Simulation summary

formula & space group & method & bulk elastic modulus [GPa] \\
\hline
EuPtSb & Pnma, #62 & DFT (r2SCAN) & 91 \\
EuAgAs & P6$_3$/mmc, #194 & DFT (r2SCAN) & 59 \\
Ca4Mg & C2/m & DFT (r2SCAN) & 20 \\
C$_8$H$_8$O$_4$W & Aea2, #41 & r2SCAN+rVV10 & 10 \\
praseodymium(III) formate & R3m, #160 & DFT (r2SCAN) & 81 \\
descloizite (lead zinc vanadate hydroxide) & - & DFT (r2SCAN) & 87 \\
BaMg$_2$CrN$_4$ & Pmn2$_1$, #31 & DFT (r2SCAN) & 104 \\
Ta$_3$Nb$_2$Ir & Cmmm, #65 & DFT (r2SCAN) & 225 \\